r2SCAN+rVV10 run on Ru (0001), bare, reaction Al(iBu)3 → C12H26Al* + H* (by C-H scission; Al(iBu)3 = triisobutylaluminium) at a full inhibitor layer of butanethiol (bound by BuSH → C4H9S* + ½ H2; 5.7 per nm²), less one molecule per cell,, simulation cell cross-section 1.57 nm² (remark: not checked against measurements; an unconfirmed saddle) finished: apparent activation energy relative to the separated reactants = 0.09 eV, surface reaction barrier starting from the adsorbed state = 0.88 eV, change in transition-state energy due to the inhibitor (inhibited − uninhibited, most favorable site on each) = 2.84 eV
optB88-vdW//r2SCAN+rVV10 run on Cu (111), bare, reaction Mn(EtCp)2 → C14H17Mn* + H* (by C-H scission; Mn(EtCp)2 = bis(ethylcyclopentadienyl)manganese), simulation cell cross-section 0.88 nm² (remark: r2SCAN+rVV10 missed its lab check on barriers; crowded by its periodic images; the gas's spin state is unsure) finished: apparent activation energy relative to the separated reactants = -1.62 eV
rev-vdW-DF2//r2SCAN+rVV10 run on W (110), bare, reaction HfCp(OMe)3 → Hf(C5H5)(OMe)2* + OMe* (HfCp(OMe)3 = (cyclopentadienyl)trimethoxohafnium) at a full inhibitor layer of butanethiol (bound by BuSH → C4H9S* + ½ H2; 6.1 per nm²), simulation cell cross-section 1.48 nm² (remark: not checked against measurements; from a constrained structure, not a true saddle; the inhibitors move aside, over an unknown barrier) finished: apparent activation energy relative to the separated reactants = 7.67 eV, surface reaction barrier starting from the adsorbed state = 8.05 eV, change in transition-state energy due to the inhibitor (inhibited − uninhibited, most favorable site on each) = 10.44 eV
r2SCAN+rVV10 run on TiN(100) (clean surface), reaction Mo(CO)6 → Mo(CO)5* + CO* at a full inhibitor layer of butanethiol (bound by BuSH → C4H9S* + ½ H2; 5.6 per nm²), simulation cell cross-section 1.78 nm² (remark: not checked against measurements; from a constrained structure, not a true saddle; the reference layer relaxed to a lower form) finished: apparent activation energy relative to the separated reactants = 4.76 eV, change in transition-state energy due to the inhibitor (inhibited − uninhibited, most favorable site on each) = 5.85 eV
ωB97M-V//r2SCAN+rVV10 run on a-HfO2 slab with 6.7 surface OH per nm², reaction HfCl4 → HfCl3* + Cl* at a full inhibitor layer of 1,2-ethanedithiol (bound by ethanedithiol + OH* → C2H5S2* + H2O; 3.3 per nm²), less one molecule per cell,, simulation cell cross-section 1.19 nm² (remark: not checked against measurements; one patch of a glass that a learned potential made; the inhibitors move aside, over an unknown barrier; the top may be a constrained point on the way into the layer) finished: apparent activation energy relative to the separated reactants = -0.97 eV, change in transition-state energy due to the inhibitor (inhibited − uninhibited, most favorable site on each) = 1.58 eV
r2SCAN+rVV10 run on a-SiO2 slab with 4.1 surface OH per nm², reaction O-H* + MoO2Cl2 → O-MoO2Cl* + HCl at a full inhibitor layer of (dimethylamino)dimethyl(3,3,3-trifluoropropyl)silane (bound by SiMe2(C2H4CF3)(NMe2) + H* → SiC5H10F3* + C2H7N; 2.1 per nm²), less one molecule per cell,, simulation cell cross-section 1.45 nm² (remark: not checked against measurements; one patch of a glass that a learned potential made; the slab has a lower form) finished: apparent activation energy relative to the separated reactants = 0.03 eV, surface reaction barrier starting from the adsorbed state = 0.81 eV, E(adsorbed products) − E(separated reactants) = -0.16 eV, overall reaction energy, separated reactants to separated products = -0.10 eV